First-principles data

8-formula-unit CaTiO<sub>3</sub> perovskite supercell with 5 Zr substituted for Ti, one quasi-random cell, stress-free / DFT-PBEsol (remark: not checked against measurements) / energy with respect to 0.375 CaTiO<sub>3</sub> + 0.625 CaZrO<sub>3</sub> in their perovskite phases 64.4 meV per formula unit